Computed values

With PBEsol ΔSCF on r2SCAN+rVV10 geometries, we obtain for a C atom (bonded to H, 2 C and Al; one of 3 alike) of intact adsorbed Al(iPr)3 on α-cristobalite SiO₂(101) with 4.9 Q³ silanols/nm² (coverage 0.61 per nm²) (remark: its lab check passed, but had no case like this) a binding energy E_b of the carbon 1s level with respect to the vacuum level of the surface without adsorbates (calibrated to one measured line) of 288.61 eV.

With PBEsol ΔSCF on r2SCAN+rVV10 geometries, we obtain for a C atom (bonded to 3 H and N; one of 8 alike) of intact adsorbed Zr(NMe2)4 on surface-fluorinated (-111)-oriented monoclinic HfO₂ (fluorine areal density 18.3 nm⁻²) (coverage 0.76 per nm²) (remark: its lab check passed, but had no case like this; the surface is metastable, as it has a lower form; a bond of the surface opens) a binding energy E_b of the carbon 1s level with respect to the vacuum level of the surface without adsorbates (calibrated to one measured line) of 292.18 eV.